{"compound": "Zr2MnIr2RhAl2", "space_group": "P-4m2", "method": "MACE-MPA-0 (machine-learned potential)", "remark": "without LO-TO splitting", "top zone-centre optical mode [cm⁻¹]": 293}
{"compound": "ordered ZnGe0.5Si0.5P2", "space_group": "I-4", "method": "SevenNet-0 (machine-learned potential)", "remark": "without LO-TO splitting", "top zone-centre optical mode [cm⁻¹]": 375}
{"compound": "Li2InICl2", "space_group": "I-42m", "method": "PET-MAD-S 1.6 (machine-learned potential)", "remark": "without LO-TO splitting", "top zone-centre optical mode [cm⁻¹]": 392}
{"compound": "ordered Ga0.2Al0.8As0.4Sb0.6", "space_group": "I-4m2", "method": "GGA-PBEsol", "remark": "without LO-TO splitting", "top zone-centre optical mode [cm⁻¹]": 352}
{"compound": "Ti3NbCN2", "space_group": "Imm2", "method": "PET-OMat-S (machine-learned potential)", "remark": "without LO-TO splitting", "top zone-centre optical mode [cm⁻¹]": 668}
{"compound": "SnSSe", "space_group": "P63mc", "system": "+3% biaxial strain parallel to (0001)", "method": "PET-OMat-S+D3(BJ) (machine-learned potential)", "remark": "without LO-TO splitting", "top zone-centre optical mode [cm⁻¹]": 300}
{"compound": "HfSi6C3Ge4", "space_group": "R3m", "method": "PET-MAD-S 1.6 (machine-learned potential)", "remark": "without LO-TO splitting", "top zone-centre optical mode [cm⁻¹]": 809}
{"compound": "CaAuAg3", "space_group": "I4mm", "method": "MACE-MPA-0 (machine-learned potential)", "remark": "without LO-TO splitting", "top zone-centre optical mode [cm⁻¹]": 152}
{"compound": "NpSe2", "space_group": "P4/nmm", "method": "MACE-MPA-0 (machine-learned potential)", "remark": "without LO-TO splitting", "top zone-centre optical mode [cm⁻¹]": 189}
{"compound": "ordered Sn0.8Ge0.2S0.8Se0.2", "space_group": "R3m", "method": "PET-OMat-S (machine-learned potential)", "remark": "without LO-TO splitting", "top zone-centre optical mode [cm⁻¹]": 246}
{"compound": "Hf2OBr5", "space_group": "I4/mmm", "method": "SevenNet-l3i5 (machine-learned potential)", "remark": "without LO-TO splitting", "top zone-centre optical mode [cm⁻¹]": 616}
{"compound": "C10H4Cl4N2O2", "space_group": "C2/c", "system": "under 1.5 GPa", "method": "rVV10", "remark": "without LO-TO splitting", "top zone-centre optical mode [cm⁻¹]": 3112}
{"compound": "Mg2Y2O5", "space_group": "P63/mmc", "method": "MACE-MPA-0 (machine-learned potential)", "remark": "without LO-TO splitting", "top zone-centre optical mode [cm⁻¹]": 617}
{"compound": "Sn3SiO", "space_group": "Cmcm", "method": "MACE-MPA-0 (machine-learned potential)", "remark": "doubtful: it relaxed to a cell whose proportions differ from the given one's by over 8%; without LO-TO splitting", "top zone-centre optical mode [cm⁻¹]": 287}
{"compound": "SiGe5", "space_group": "P21/m", "method": "MACE-MPA-0 (machine-learned potential)", "remark": "without LO-TO splitting", "top zone-centre optical mode [cm⁻¹]": 345}
{"compound": "TaHf7", "space_group": "I4/mmm", "method": "GGA-PBEsol", "remark": "without LO-TO splitting", "top zone-centre optical mode [cm⁻¹]": 138}
{"compound": "Pb3Mg2S5", "space_group": "I4/mmm", "method": "GGA-PBEsol", "remark": "without LO-TO splitting", "top zone-centre optical mode [cm⁻¹]": 342}
{"compound": "TaMo3O8", "space_group": "R-3", "method": "SevenNet-0 (machine-learned potential)", "remark": "without LO-TO splitting", "top zone-centre optical mode [cm⁻¹]": 639}
{"compound": "Zr2WSi2", "space_group": "P4/mbm", "method": "MACE-MPA-0 (machine-learned potential)", "remark": "without LO-TO splitting", "top zone-centre optical mode [cm⁻¹]": 397}
{"compound": "ordered TiAs0.125P0.375Sb0.5", "space_group": "I4/mmm", "method": "HSE", "remark": "without LO-TO splitting", "top zone-centre optical mode [cm⁻¹]": 476}
{"compound": "Na4Al3Ge", "space_group": "Pmm2", "method": "PET-OMAD-S (machine-learned potential)", "remark": "without LO-TO splitting", "top zone-centre optical mode [cm⁻¹]": 334}
{"compound": "K2Te5", "space_group": "C2/m", "method": "LDA", "remark": "without LO-TO splitting", "top zone-centre optical mode [cm⁻¹]": 137}
{"compound": "C26H17F2NO4", "space_group": "P-1", "system": "under 2 GPa", "method": "HSE06+D3(BJ)", "remark": "doubtful: the cell isn't fully relaxed; without LO-TO splitting", "top zone-centre optical mode [cm⁻¹]": 3289}
{"compound": "Lu5Ru4In", "space_group": "P4/mmm", "method": "PET-OMat-S (machine-learned potential)", "remark": "without LO-TO splitting", "top zone-centre optical mode [cm⁻¹]": 162}